First-principles data

Task: estimate the PBEsol on rescaled r2SCAN geometries result for the bound Ar–vacancy pair, with the vacancy on the Si site, in ruthenium monosilicide (RuSi) (Pm-3m, no. 221) (Ar coordinated by 8 Ru and 6 Si) (remark: not checked against measurements; the small cell strains the interstitial, raising its energy).
Answer: Eb of interstitial Ar to the vacancy (no ZPE, Eb > 0 for attraction) 6.77 eV and vacancy trap binding energy for the argon interstitial (attraction positive, r2SCAN ZPVE included) 6.77 eV

Task: estimate the r2SCAN meta-GGA result for the bound Ar–vacancy pair, with the vacancy on the Pt site, in platinum dialuminide (PtAl2) (Fm-3m, no. 225) (Ar coordinated by 8 Al) (remark: not checked against measurements; the lowest interstitial has a host atom off its site, which may take a high barrier to reach; in the undisturbed crystal it would dissolve less, bind to vacancies much more strongly and perhaps move faster).
Answer: Eb of interstitial Ar to the vacancy (no ZPE, Eb > 0 for attraction) 2.14 eV and E_bind(Ar_i–vacancy) incl. ZPE (attraction positive) 2.14 eV

Task: estimate the RPBE on rescaled r2SCAN geometries result for Ar trapped at a vacancy of Sc in ScAl (Pm-3m) (Ar next to 8 Al and 6 Sc) (remark: not checked against measurements).
Answer: Eb of interstitial Ar to the vacancy (no ZPE, Eb > 0 for attraction) 3.67 eV and vacancy trap binding energy for the argon interstitial (attraction positive, r2SCAN ZPVE included) 3.69 eV